First-principles data

beta-silicon nitride [No. 176] (started as P63) was studied in DFT-PBEsol, where its energy per atom referenced to the P63/m structure equals 0.00 meV atom⁻¹.